Task: estimate the ωB97X-D3(BJ) result for gaseous CrO2H(OiPr) (name: hydrido(isopropoxo)dioxochromium).
Answer: largest O-Cr-O angle 117 degrees